formula, space group, system, method, remark, isotropic hyperfine coupling constant of ¹⁷⁷Hf [MHz], dipolar ¹⁷⁷Hf hyperfine coupling constant T (A∥ = a_iso + 2T) [MHz]
HfO2, #29, "Y_Hf-V_O complex, charge +2, spin 1/2, on the O site with 3 Hf at a mean 2.10 Å, about C1 symmetry, nucleus: Hf with 7 O at 2.05 to 2.21 Å, 2.13 Å from the atom with the most spin", HSE06, the electron may be partly the host's own; the isotropic part lacks core polarization, -22.6, 0.72